wurtzite InN, indium monovacancy (V_In), direction-averaged, defect charge -3, carrier-phonon scattering not included by r2SCAN + T-matrix and Boltzmann transport (remark: this method missed its lab check on dopants that give free carriers; the defect's scattering is probably a little low; rough, as it's largely extrapolated to long waves; a lower structure may have been missed; this charge state may not be the stable one) => lattice thermal conductivity at 300 K (1e21 defects/cm³) 9.46 W/(m K)
orthorhombic TiSi2 (Fddd), vacancy-mediated lithium diffusion, Si-site species + V_Si pair, cell setting a < b < c, chemical-potential range cut off by elemental precipitation or spontaneous vacancies, stability against other compounds not imposed by r²SCAN (remark: this method missed its lab check; diffusion in real samples may be far faster) => activation energy of diffusion with equilibrium vacancies (Ti-rich) 2.30 eV, activation energy of diffusion with equilibrium vacancies (Si-rich) 3.09 eV
the gas-phase ion-pair formation e⁻ + RuCpMe → RuMe⁺ + Cp⁻ + e⁻ by r2SCAN-D4//ωB97X-D3(BJ) (remark: not checked against measurements; a ground state's spin is unsure) => thermochemical threshold energy at 0 K 9.56 eV
gas-phase reaction GaH2F → GaH + HF by transition-state theory on ωB97M-V//PBE0-D3(BJ) (remark: not checked against measurements) => log10 of the high-pressure rate constant in s⁻¹ (200 °C) -12.0, log10 of the high-pressure rate constant in s⁻¹ (300 °C) -7.5, log10 of the high-pressure rate constant in s⁻¹ (400 °C) -4.3
indium zinc oxide (amorphous, 1 In per 2 Zn), In atom (bonded to 5 O; to 6 O without the defect; 2.84 Å from the defect) at an O vacancy (charge +2; the missing O was bonded to 4 In; nearest metals In at 2.1 Å, In at 2.2 Å, In at 2.4 Å, In at 2.8 Å and Zn at 3.0 Å) by r²SCAN (remark: such values missed their lab check, which had only other elements; a learned potential made the glass; includes a lasting rearrangement of the glass) => quadrupole coupling C_Q of ¹¹⁵In 169 MHz, field-gradient asymmetry η 0.37
diamond cubic Si (Fd-3m), C on Si's site next to a vacancy of Si, charge -2, C1 but nearly Cs symmetry by PBEsol at r2SCAN's lattice (remark: the ground state's spin is unsure) => mean distance from C to 3 Si neighbours (for the defect's C, 64-site cell, one k-point) 1.876 Å
O-deficient orthorhombic Pca2_1 Hf0.25Zr0.75O2 with uncompensated vacancies on 1.56% of the O sites, zero external stress, random alloy modelled by one Zr24Hf8O63 SQS by r2SCAN+rVV10 => volume per cation site 33.63 Å³, mean polar displacement of the anions from their fluorite sites 0.297 Å
OH-terminated amorphous Al2O3 (7.2 OH nm⁻²), bis(cyclopentadienyl)dihydridomolybdenum adsorbed on a full inhibitor layer of (dimethylamino)trimethylsilane (bound by SiMe3(NMe2) + H* → SiC3H9* + C2H7N; 2.7 per nm²), surface cell area 1.11 nm² by transition-state theory on HSE06-D3(BJ)//r2SCAN+rVV10 (remark: not checked against measurements; one patch of a glass that a learned potential made; the slab has a lower form; with estimated vibrations) => Arrhenius activation energy of molecular desorption (250 °C) 0.63 eV, log10 of the rate constant of molecular desorption in s⁻¹ (150 °C) 9.6, log10 of the rate constant of molecular desorption in s⁻¹ (250 °C) 11.0, log10 of the rate constant of molecular desorption in s⁻¹ (350 °C) 12.0
Ru(0001) with an adatom, reaction Ru(hfac)* + Hhfac(g) → Ru(hfac)2* + 0.5 H2(g) at the added Ru atom (originally bonded to 3 Ru), 1.57 nm² cell by rev-vdW-DF2//r2SCAN+rVV10 (remark: not checked against measurements; its electronic state is in doubt) => reaction energy of the ligand's uptake -2.59 eV
the gas-phase reaction Si(CH3)3(OH) → C2H6 + Si(CH3)(OH) by PBE0-D3(BJ) (remark: not checked against measurements) => reaction enthalpy at 298 K 238.7 kJ/mol, reaction entropy at 298 K and 1 bar 148 J/(mol K)
gallium zinc oxide (amorphous, 1 Ga per 5 Zn), O atom (bonded to 2 Ga and 1 Zn; 3.15 Å from the defect) at an O vacancy holding one H (charge -1; as H on metal; the missing O was bonded to 1 Ga and 3 Zn; nearest metals Zn at 1.4 Å, Zn at 1.9 Å, Zn at 2.0 Å, Ga at 2.3 Å and Zn at 3.3 Å) by LAK on r2SCAN geometries (remark: such values missed their lab check; a learned potential made the glass; it may ionize in a larger cell; metals trap two of the electrons, and in HSE06 such forms are almost never as stable as charge +1) => quadrupole coupling C_Q of ¹⁷O 3.91 MHz
the aqueous cleavage of the Si-C bond of Si(OH)3-CH3 (a cluster model of a low-k organosilicate) by H3PO4, 3 further explicit waters, etchant at 1 mol/L, dissociative path by ωB97M-V/SMD//B3LYP-D4 (remark: this method missed its lab check; the change with temperature is unreliable) => Gibbs energy barrier at 80 °C (largest rise from the reactants or any minimum reached first) 184.7 kJ/mol, log10 of the Eyring rate per bond in s⁻¹ (80 °C, 1 mol/L of etchant) -14.5, Gibbs energy barrier at 160 °C (largest rise from the reactants or any minimum reached first) 201.4 kJ/mol, log10 of the Eyring rate per bond in s⁻¹ (160 °C, 1 mol/L of etchant) -11.3
gaseous Al(dmap)Cl2, 10 Pa in 100 Pa of N2, dmap: 1-dimethylamino-2-propoxide by unimolecular rate theory on r2SCAN-D4//PBE0-D3(BJ) (remark: the same calculation in ωB97M-V missed its lab check on main-group rates) => log10 of the total one-step unimolecular decomposition rate in s⁻¹ (100 °C) -19.8, log10 of the total one-step unimolecular decomposition rate in s⁻¹ (200 °C) -11.6, log10 of the total one-step unimolecular decomposition rate in s⁻¹ (300 °C) -6.1, log10 of the total one-step unimolecular decomposition rate in s⁻¹ (400 °C) -2.3, temperature at which the total one-step unimolecular decomposition rate reaches 0.01 s⁻¹ 410 °C
Si–N bond-breaking reaction between H2F3⁻ and a cluster mimicking silicon nitride (Si(OH)3-NH2) under aqueous conditions, associative attack at 1 molar etchant, with 3 more water molecules included explicitly by ωB97M-V/SMD//B3LYP-D4 (remark: this method missed its lab check) => Gibbs energy of the reactant complex relative to the separated reactants (25 °C) -4.7 kJ/mol, Gibbs energy of the first transition state relative to the separated reactants (Si-F forms and H transfer, 25 °C) 15.8 kJ/mol, Gibbs energy of the intermediate relative to the separated reactants (adduct, 25 °C) -46.2 kJ/mol, Gibbs energy of the second transition state relative to the separated reactants (Si-N breaks, 25 °C) -33.3 kJ/mol, Gibbs energy of the product complex relative to the separated reactants (25 °C) -75.7 kJ/mol
clean GaN(10-10) surface, surface Ga atom (bonded to 3 N, and to S of the adsorbate; 0.1 Å above the adsorbate-free surface's top heavy atom) beside reacted EtSH (split into C2H5S (on Ga) and H (on N)), θ = 1.01 nm⁻² by r2SCAN ΔSCF on r2SCAN+rVV10 geometries (remark: its lab check passed, but had no case like this; other products may be lower) => core-level Ga 2p3/2 binding-energy shift (relative to the substrate's own line) 0.28 eV, initial-state part of the Ga 2p3/2 shift (relative to the substrate's own line) 0.19 eV, final-state (screening) part of the Ga 2p3/2 shift (relative to the substrate's own line) 0.09 eV
zinc blende BAs, arsenic-site hydrogen, charge state -1, 1 unpaired electron, off-center H, free-carrier scattering neglected by HSE06 (partly with r2SCAN force constants) + T-matrix and Boltzmann transport (remark: the same calculation in r2SCAN missed its lab check on dopants that give free carriers; leaves out scattering by the defect's spin or reorientation) => lattice thermal conductivity at 300 K (1e17 defects/cm³) 1570 W/(m K), lattice thermal conductivity at 300 K (1e18 defects/cm³) 1190 W/(m K), lattice thermal conductivity at 300 K (1e19 defects/cm³) 417 W/(m K), lattice thermal conductivity at 300 K (1e20 defects/cm³) 108 W/(m K)
the reaction MoBr4* + BH2* → MoBr3* + BH2Br* on Mo(110) by r2SCAN+rVV10//rev-vdW-DF2 (remark: the same calculation in rev-vdW-DF2 missed its lab check; only an estimate, as no saddle converged; a reactant or product has no intact minimum; further bonds break past the saddle) => activation barrier from the separately adsorbed reactants 0.78 eV
substitutional Al on the N site in the TiN(001)/m-HfO2(010)/TiN(001) MIM stack, O-rich by 3.7 per nm², 2.4 Å from the electrode's outer plane at interface 1, at a site bonded to 5 Ti, 9.4×10¹³ per cm² by r²SCAN (remark: one site in one model; the defect moves or rebonds away from this site; includes a wider rearrangement of the stack; only its sign was checked against measurements) => shift of the electron barrier (positive if the effective work function rises) -0.04 eV
an isolated pair of neutral Pt and Pb atoms, lowest electronic state found, head-on collision, by centre-of-mass energy by scalar-relativistic CCSD(T) (remark: not checked against measurements) => distance of closest approach (at 300 eV) 1.059 Å
β-Ga2O3 (C2/m), Si on Ga's site next to interstitial O, charge 0, spin 1/2, on the Ga site with 4 O at a mean 1.84 Å, about C1 symmetry, nucleus: O with 3 Ga at 1.84 to 1.93 Å, 2.18 Å from the atom with the most spin by HSE06 (remark: this charge is never the stable one) => principal ¹⁷O hyperfine value (smallest in size) -16.6 MHz, principal ¹⁷O hyperfine value (middle in size) -16.9 MHz, principal ¹⁷O hyperfine value (largest in size) -75.8 MHz, core-polarization part of the isotropic ¹⁷O hyperfine coupling 16.3 MHz
NH2/NH-terminated β-Si3N4(0001) with 6.0 NH2 nm⁻² and 6.0 NH nm⁻², C atom (in C13H17HfO; bonded to 3 H and C; one of 2 alike) of the adsorbed product of the step N-H* + Hf(MeCp)2Me(OMe) → N-Hf(MeCp)2(OMe)* + CH4, θ = 0.67 nm⁻² by PBEsol ΔSCF on r2SCAN+rVV10 geometries (remark: its lab check passed, but had no case like this; the product may have lower forms) => core-level C 1s binding energy (from the vacuum level of the adsorbate-free surface, calibrated to one measured line) 289.70 eV
gas-phase reaction Ir(MeCp)(chd) + H2 → IrH(chd) + MeCpH, chd: 1,3-cyclohexadiene by CCSD(T)//PBE0-D3(BJ) (remark: not checked against measurements) => reaction enthalpy at 298 K 251.6 kJ/mol
SiC* on Al-terminated Al3Ta(110) by rev-vdW-DF2 (remark: this method missed its lab check) => formation energy (against CH4(g), SiH4(g) and H2(g)) 1.67 eV
interstitial H in amorphous In-Ga-Zn oxide (In:Ga:Zn = 4:2:3), charge -1, with H bonded to In at 1.83 Å, In at 2.14 Å, and 2.48 Å from the nearest O by r²SCAN (remark: a learned potential made the glass; this method's wavenumbers just missed their lab check) => highest harmonic wavenumber of H 1517 cm-1, Bader charge of H -0.46 e
heavily Sb-doped 4H-SiC (P6_3mc) with 2.08% substitution on the C sublattice (1.0×10²¹ cm⁻³), periodic supercell, dopant charge state q = 0, h site next to 4 Si, undoped r2SCAN cell parameters, site point group 3m, SOC not included by HSE06 on r2SCAN geometries (remark: not checked against measurements) => computed band gap of the undoped host 3.136 eV
4H-SiC (P63mc), Sr on Si's site, 4H polytype, quasi-cubic (k) Si site, charge -2, no free-carrier scattering, 1e20 defects/cm³, averaged over directions by PBEsol (partly with r2SCAN force constants) + T-matrix and Boltzmann transport (remark: the same calculation in r2SCAN missed its lab check on dopants that give free carriers; the defect's scattering is probably a little low; may not be converged in the phonon mesh; from a small supercell, whose images affect the defect strongly) => lattice thermal conductivity at 300 K (free paths limited by boundaries to 20 nm) 23.7 W/(m K), lattice thermal conductivity at 300 K (free paths limited by boundaries to 100 nm) 48.8 W/(m K), lattice thermal conductivity at 300 K (free paths limited by boundaries to 1000 nm) 75.8 W/(m K)
dissociation of an isolated SnBrI molecule into SnBr and I⁻ upon capture of a free electron by CCSD(T)//ωB97X-D3(BJ) (remark: not checked against measurements) => thermochemical threshold energy at 0 K -0.32 eV
one Bi atom on free-standing pristine monolayer 1T-HfSe2 by rev-vdW-DF2 on r2SCAN+rVV10 geometries (remark: the same calculation in r2SCAN+rVV10 missed its lab check; may not be converged) => binding energy (at its deepest site, against the free atom, positive if bound) 0.54 eV, energy relative to the free atom (at the transition state for passing through) 2.01 eV
Si0.5Ge0.5(100) 2×1 with a single F bonded to each dimer atom, etch step F2(g) → F (on a further Ge and a further Si) + F (on the site's own Si), with the surface's Ge-Si parted (the first reaction of F2 near the Si-Ge dimer bond of (*Ge)2(*GeF)SiF), one Ge at the site coordinated before the step to F at 1.74 Å and Si at 2.40, 2.41 and 2.46 Å, 1.22 nm² simulation cell by RPBE//r2SCAN+rVV10 (remark: r2SCAN+rVV10 missed its lab check on barriers; another bond may react more easily; one random arrangement of the alloy; the saddle may be that of another motion) => activation barrier (from the adsorbed state) -0.04 eV, transition-state energy (relative to the separated reactants) 0.16 eV, reverse barrier 6.16 eV, overall barrier (largest rise from any state to a later one) 0.20 eV
near-interface N dangling bond back-bonded to two Si and one Ga for Si3N4 on polar GaN faces, 1.1 Å into the amorphous Si3N4 from interface 1, the Ga face, (0001), of GaN against Si3N4, total charge 0, reaction: N-H + H′2 → N-H′ + HH′ by r²SCAN (remark: one path at one site in one model; not checked against measurements) => forward barrier 2.96 eV, reverse barrier 2.96 eV, reaction energy (final less initial state) 0.00 eV
monoclinic ordered Sc0.125Al0.875N (Cm), scandium-site lanthanum, ordered phase of the alloy by r²SCAN => distance from the La atom to its nearest neighbour, N (charge +1) 2.23 Å, displacement of the La atom from the lattice site (charge +1) 0.19 Å
the gas-phase reaction SiMe3(OtBu) → SiMe3 + OtBu by r2SCAN-D4//PBE0-D3(BJ) (remark: not checked against measurements) => bond dissociation enthalpy at 298 K 458.4 kJ/mol